When rhombohedral hafnium zirconium niobium nitride HfZr2Nb2N5 (space group R3m, No. 160) (uniaxial strain ∥ [0001]: +1%, transverse dimensions constant) is calculated with r2SCAN, the calculated E_gap is 0.00 eV.